Simulation summary

Within RPBE, an adsorbed Ni monomer on W(110) stretched biaxially by 1.5% (remark: not checked against measurements) is found to have an adatom migration barrier for hopping in the most favorable direction of 0.431 eV.
Within PBEsol, an isolated W adatom on Ta(110) whose top layer contains Ru at a fraction of 1/4 (remark: not checked against measurements; the added element's arrangement is assumed) is found to have an adatom migration barrier for hopping in the most favorable direction of 1.716 eV and an exchange diffusion barrier with a surface atom of 1.121 eV.